First-principles data

a-InGaZnO4, Ga atom (bonded to 5 O; 3.45 Å from the defect) at an O vacancy holding one H (charge -1; as H on metal; the missing O was bonded to 2 Ga and 1 Zn; nearest metals In at 2.0 Å, In at 2.1 Å, In at 2.4 Å, Ga at 2.8 Å and Ga at 3.5 Å) by LAK on r²SCAN geometries (remark: such values missed their lab check; a learned potential made the glass; it may ionize in a larger cell; metals trap two of the electrons, and in HSE06 such forms are almost never as stable as charge +1) => ⁷¹Ga NMR quadrupolar coupling parameter C_Q -13.4 MHz